Computed values

GFN1-xTB (tight binding) run on GeSi2 (I-4m2, tetragonal) finished: atomic volume = 23 A^3/atom
DFT-r2SCAN run on post-perovskite CaPtO3 finished: lowest optical-branch frequency at the BZ center (negative for an imaginary mode) = 107.0 cm-1, lattice thermal conductivity at room temperature, averaged over x, y and z = 27.28 W/m·K, orientation-averaged phonon thermal conductivity at room temperature for isotopically pure material = 27.77 W/m·K
r²SCAN+rVV10 run on GeBi2Se4 (R-3m, rhombohedral), 1.5 GPa finished: volumetric change = -3.461 %
PET-OMAD-S (machine-learned potential) run on Ga6AsSb5 (P3m1) finished: atomic volume = 28 A^3/atom